First-principles data

Q: What does optB88-vdW//rev-vdW-DF2 give for Rh(CH3C(O)CHC(CH2)O)(acac)2 adsorbed on Rh(100) (acac: acetylacetonate) (remark: the same calculation in rev-vdW-DF2 missed its lab check)?
A: The reaction energy to form it from solid rhodium and gaseous CH4, H2O and H2 is 11.88 eV.

Task: estimate the r2SCAN+rVV10 result for the band of the O-H stretch of OH bonded to Si (the higher in wavenumber of 2 such; one mode per cell) at the reacting site after the step Y-O-H* + HfCl4 → Y-O-HfCl3* + HCl (earlier: YCp3 binds at O-H and loses Cp as CpH, then H2O replaces the grafted group's Cp with OH, releasing CpH (twice)) on (101)-oriented alpha-cristobalite SiO2 with 4.9 Q3 Si-OH surface sites per nm² (1.6 nm² cell) (remark: not checked against measurements; one OH had gained or lost an atom beforehand, which the equation doesn't show; the product may have lower forms).
Answer: integrated IR absorption intensity per cell, polarised along the surface normal 42 km/mol